## BaMnO3 (space group P63mc)
optB86b-vdW results
calculated E$_{gap}$: 1.8 eV